Compound & Space group & Case & experiment & Theory & Remark & Result \\
\hline
2H delafossite AlAgO$_2$ & - & Li on the Ag site, 1 in every 8 substituted & undoped AlAgO2 (β, cristobalite type): band gap 2.83 eV & DFT-HSE06 & - & computed max. energy gap near E$_F$ 3.117 eV; computed E$_{LUMO}$ − E$_{HOMO}$ 3.117 eV \\
TaCs2OCl5 & #107 & neutral Ar_i defect, 36-atom cell & - & r²SCAN+D3(BJ) & - & computed max. energy gap near E$_F$ 3.168 eV; computed E$_{LUMO}$ − E$_{HOMO}$ 3.168 eV \\
RaPo$_3$ & P4/mbm, no. 127 & - & - & DFT-HSE06 & - & computed max. energy gap near E$_F$ 1.284 eV; computed E$_{LUMO}$ − E$_{HOMO}$ 1.284 eV \\
MgGeSn$_2$O$_6$ & R3, no. 146 & Pb on the Sn site (site 2 of 2), 1 in every 8 substituted & - & evGW@r²SCAN & - & computed max. energy gap near E$_F$ 2.477 eV; computed E$_{LUMO}$ − E$_{HOMO}$ 2.477 eV \\
InS & Pnnm, no. 58 & Ca on the In site, 1 in every 16 substituted & undoped InS (β, orthorhombic, Pnnm): band gap 2.07 eV (indirect) & DFT-HSE06 & - & computed max. energy gap near E$_F$ 1.239 eV; computed E$_{LUMO}$ − E$_{HOMO}$ 1.239 eV; M$_{tot}$ per cell 1 Bohr magnetons; largest atomic spin magnetic moment 0.159 Bohr magnetons \\
V$_2$MgO$_6$ & C2/m, no. 12 & P on the O site (5-fold site), 1 in every 36 substituted & - & DFT-HSE06 & doubtful & computed max. energy gap near E$_F$ 1.984 eV \\
GaInSSe & C2/m, no. 12 & neutral vacancy on the Ga sublattice, cell size N$_{atoms}$ = 24 & - & rVV10 & - & computed max. energy gap near E$_F$ 0.731 eV; computed E$_{LUMO}$ − E$_{HOMO}$ 0.072 eV \\
Ga$_8$Te$_3$Se$_5$ & - & nanosheet & - & DFT-HSE06 & - & computed max. energy gap near E$_F$ 2.334 eV; computed E$_{LUMO}$ − E$_{HOMO}$ 2.334 eV \\